Simulation summary

Q: What does PBEsol give for the InAlSe2 (100) surface (#15) (slab thickness = 12.0 Å)?
A: The surface energy is 0.13 J/m2.